Computed values

PBE+D3(BJ) run on 1T-hafnium diselenide, neutral V_Hf center, supercell of 27 atoms finished: average outward displacement of the defect's nearest neighbors = 0.064 Å, largest displacement magnitude among host-lattice atoms = 0.067 Å
PBE+D3(BJ) run on CuPt-ordered InGaP2 [R3m], (11-20) surface, 8.0 Å film finished: CBM depth below vacuum = 3.88 eV
PBE run on MnFeP2 (010) [Pmn2_1], t_film = 15.5 Å finished: magnetic moment = 0.43 μB per atom
r2SCAN run on K3TaO8 [I-42m], Rb substituting for K (8-fold site), 1 in 6 (remark: doubtful: it includes the strain energy of another functional's geometry) finished: ΔE_sub = 0.09 eV
PBEsol run on Mg2Sn2As3 [R3m] finished: calculated bandgap = 0.00 eV
PBEsol run on Li3Al2 [R-3m], Zn substituting for Al, 25% Zn finished: a-axis length = 4.398 Å, lattice parameter c = 13.89 Å, ⟨d⟩ from the doped site to its 14 NNs = 2.888 Å, relative change in volume per atom = -2.236 %
PBE run on B20 NiSi [P213], (001) surface, 8.9 Å film finished: density of states within about 0.2 eV of the Fermi energy = 0.310 states/eV per atom
r2SCAN+D4 run on ordered In0.5AlGa0.5O3 [R3], neutral V_Ga center, supercell of 40 atoms finished: calculated largest gap near E_F = 3.032 eV, calculated HOMO-LUMO energy gap ΔE_HL = 0.198 eV